the gas-phase reaction CrI3 → CrI2 + I was studied in a collision-limit estimate on PBE0-D3(BJ) (remark: not checked against measurements), where its log10 of the upper limit to the high-pressure-limit rate constant (s⁻¹) at 200 °C equals -0.5, its log10 of the upper limit to the high-pressure-limit rate constant (s⁻¹) at 300 °C equals 2.5 and its log10 of the upper limit to the high-pressure-limit rate constant (s⁻¹) at 400 °C equals 4.6.

Within a collision-limit estimate on PBE0-D3(BJ), the gas-phase reaction Cu(hfac)(PF3) → Cu(hfac) + PF3 (hfac: hexafluoroacetylacetonato) (remark: not checked against measurements) is found to have a log10 of the upper limit to the high-pressure-limit rate constant (s⁻¹) at 200 °C of 2.3, a log10 of the upper limit to the high-pressure-limit rate constant (s⁻¹) at 300 °C of 5.1 and a log10 of the upper limit to the high-pressure-limit rate constant (s⁻¹) at 400 °C of 7.1.

the gas-phase reaction GaH2Ph → GaH2 + Ph was studied in a collision-limit estimate on ωB97M(2)//PBE0-D3(BJ) (remark: not checked against measurements), where its log10 of the upper limit to the high-pressure-limit rate constant (s⁻¹) at 200 °C equals -22.7, its log10 of the upper limit to the high-pressure-limit rate constant (s⁻¹) at 300 °C equals -15.5 and its log10 of the upper limit to the high-pressure-limit rate constant (s⁻¹) at 400 °C equals -10.5.

the gas-phase reaction Bi(SiH3)3 → Bi(SiH3)2 + SiH3 was studied in a collision-limit estimate on CCSD(T)//PBE0-D3(BJ) (remark: not checked against measurements), where its log10 of the upper limit to the high-pressure-limit rate constant (s⁻¹) at 200 °C equals -6.1, its log10 of the upper limit to the high-pressure-limit rate constant (s⁻¹) at 300 °C equals -1.9 and its log10 of the upper limit to the high-pressure-limit rate constant (s⁻¹) at 400 °C equals 1.1.

Within a collision-limit estimate on CCSD(T)//PBE0-D3(BJ), the gas-phase reaction RhCp(CO)(NMe3) → RhCp(CO) + NMe3 (remark: not checked against measurements; a ground state's spin is unsure) is found to have a log10 of the upper limit to the high-pressure-limit rate constant (s⁻¹) at 200 °C of 1.9, a log10 of the upper limit to the high-pressure-limit rate constant (s⁻¹) at 300 °C of 4.9 and a log10 of the upper limit to the high-pressure-limit rate constant (s⁻¹) at 400 °C of 7.0.

Within a collision-limit estimate on PBE0-D3(BJ), the gas-phase reaction LaBr → La + Br (remark: not checked against measurements; a ground state's spin is unsure; spin-orbit coupling is treated only roughly) is found to have a log10 of the upper limit to the high-pressure-limit rate constant (s⁻¹) at 200 °C of -33.9, a log10 of the upper limit to the high-pressure-limit rate constant (s⁻¹) at 300 °C of -25.5 and a log10 of the upper limit to the high-pressure-limit rate constant (s⁻¹) at 400 °C of -19.6.

Within a collision-limit estimate on PBE0-D3(BJ), the gas-phase reaction SnHMe3 → SnHMe2 + Me (remark: not checked against measurements) is found to have a log10 of the upper limit to the high-pressure-limit rate constant (s⁻¹) at 200 °C of -12.7, a log10 of the upper limit to the high-pressure-limit rate constant (s⁻¹) at 300 °C of -7.2 and a log10 of the upper limit to the high-pressure-limit rate constant (s⁻¹) at 400 °C of -3.4.

Within a collision-limit estimate on PBE0-D3(BJ), the gas-phase reaction YMe3 → YMe2 + Me (remark: not checked against measurements) is found to have a log10 of the upper limit to the high-pressure-limit rate constant (s⁻¹) at 200 °C of -11.5, a log10 of the upper limit to the high-pressure-limit rate constant (s⁻¹) at 300 °C of -6.4 and a log10 of the upper limit to the high-pressure-limit rate constant (s⁻¹) at 400 °C of -2.8.

the gas-phase reaction Si(nBu)(NMe2)3 → Si(NMe2)3 + nBu was studied in a collision-limit estimate on CCSD(T)//PBE0-D3(BJ) (remark: not checked against measurements), where its log10 of the upper limit to the high-pressure-limit rate constant (s⁻¹) at 200 °C equals -19.8, its log10 of the upper limit to the high-pressure-limit rate constant (s⁻¹) at 300 °C equals -12.6 and its log10 of the upper limit to the high-pressure-limit rate constant (s⁻¹) at 400 °C equals -7.5.

the gas-phase reaction InCl3(thf) → InCl3 + THF (thf: tetrahydrofuran) was studied in a collision-limit estimate on r2SCAN-D4//PBE0-D3(BJ) (remark: not checked against measurements), where its log10 of the upper limit to the high-pressure-limit rate constant (s⁻¹) at 200 °C equals 5.8, its log10 of the upper limit to the high-pressure-limit rate constant (s⁻¹) at 300 °C equals 7.9 and its log10 of the upper limit to the high-pressure-limit rate constant (s⁻¹) at 400 °C equals 9.4.

the gas-phase reaction ZrF4(NCMe) → ZrF4 + MeCN (NCMe: acetonitrile) was studied in a collision-limit estimate on r2SCAN-D4//PBE0-D3(BJ) (remark: not checked against measurements), where its log10 of the upper limit to the high-pressure-limit rate constant (s⁻¹) at 200 °C equals 8.9, its log10 of the upper limit to the high-pressure-limit rate constant (s⁻¹) at 300 °C equals 10.3 and its log10 of the upper limit to the high-pressure-limit rate constant (s⁻¹) at 400 °C equals 11.2.

Within a collision-limit estimate on ωB97M(2)//PBE0-D3(BJ), the gas-phase reaction In(NMe2)3 → In(NMe2)2 + NMe2 (remark: not checked against measurements) is found to have a log10 of the upper limit to the high-pressure-limit rate constant (s⁻¹) at 200 °C of -6.2, a log10 of the upper limit to the high-pressure-limit rate constant (s⁻¹) at 300 °C of -1.6 and a log10 of the upper limit to the high-pressure-limit rate constant (s⁻¹) at 400 °C of 1.6.